Computed values

## Li3Pb (space group Fm-3m), neutral Pb vacancy, 32-atom cell
LAK results
DOS near E_F (about ±0.4 eV): 0.303 states/eV per atom

## orthorhombic TaSi4C5 (space group Imm2)
DFT-PBE results
DOS near E_F (about ±0.4 eV): 0.207 states/eV per atom